Calculated properties

Calculations on monoclinic As2TeSe6(110) (C2/m) with r2SCAN+D4 (remark: perhaps lowered by a distortion) yield a specific surface energy of 0.2 J/m^2.